DFT results

PET-OMat-S (machine-learned potential) predicts that SbB5N6 [R32] (remark: doubtful: it includes the strain energy of another functional's geometry) has an enthalpy of formation of -0.50 eV per atom.
PET-OMat-S (machine-learned potential) predicts that In3Ga2N4As [Imm2, No. 44] has an enthalpy of formation of -0.05 eV per atom.